- gas-phase dissociative ionization e⁻ + TaF5(NHMe2) → TaF5 + HNMe2⁺ + 2 e⁻: PBE0-D3(BJ)//ωB97X-D3(BJ) (remark: not checked against measurements) thermochemical threshold at 0 K 9.48 eV
- the gas-phase dissociative ionization e⁻ + InHI → InH + I⁺ + 2 e⁻: r2SCAN-D4//ωB97X-D3(BJ) (remark: not checked against measurements) thermochemical threshold at 0 K 12.23 eV